Calculated properties

According to HSE, a magnesium atom occupying an aluminum lattice site paired with a carbon atom occupying a nitrogen lattice site in AlN (charge -1, spin 1/2, about C3v symmetry, nucleus: N with 3 Al at 1.84 to 1.86 Å and 1 Mg at 2.01 Å, 3.34 Å from the atom with the most spin, mean of 3 alike) has an isotropic part of the nitrogen-14 hyperfine tensor of 3.13 MHz, a ¹⁴N anisotropic hyperfine constant b (A∥ = a + 2b) of 1.31 MHz, a ¹⁴N NQCC of -0.55 MHz, a nuclear quadrupole coupling asymmetry η of 0.40, a net spin within the atom's Voronoi cell of 0.022 electrons and a PAW-sphere s spin population of the atom of 0.001 electrons.
According to r2SCAN on HSE06 geometries, a sulfur atom occupying a nitrogen lattice site paired with an oxygen atom occupying a nitrogen lattice site in BN [F$\bar{4}$3m, no. 216] (charge +1, spin 1/2, about Cs symmetry, nucleus: N with 4 B at 1.53 to 1.58 Å, 4.0 Å from the atom with the most spin) (remark: this charge is never the stable one; in a test radical the isotropic part was over 25% off the all-electron value) has an isotropic part of the nitrogen-14 hyperfine tensor of 12.1 MHz and a ¹⁴N anisotropic hyperfine constant b (A∥ = a + 2b) of 0.57 MHz.
At the PBEsol on HSE06 geometries level, interstitial Ag in β-Si3N4 [P63/m] (charge -2, spin 1/2, about Cs symmetry, nucleus: N with 4 Si at 1.75 to 1.93 Å, 1.92 Å from the atom with the most spin) (remark: this charge is never the stable one) shows an isotropic part of the nitrogen-14 hyperfine tensor of 6.95 MHz, a ¹⁴N anisotropic hyperfine constant b (A∥ = a + 2b) of 4.25 MHz, a ¹⁴N NQCC of -1.02 MHz and a net spin within the atom's Voronoi cell of 0.085 electrons.
According to DD-PBE0 on HSE06 geometries, a nitrogen monovacancy paired with a zinc atom occupying a gallium lattice site in GaN (charge +1, spin 1/2, about Cs symmetry, nucleus: N with 4 Ga at 1.90 to 1.98 Å, 1.9 Å from the atom with the most spin, mean of 2 alike) (remark: this charge is never the stable one) has an isotropic part of the nitrogen-14 hyperfine tensor of 5.82 MHz, a ¹⁴N anisotropic hyperfine constant b (A∥ = a + 2b) of 1.71 MHz, a ¹⁴N NQCC of 0.55 MHz and a net spin within the atom's Voronoi cell of 0.034 electrons.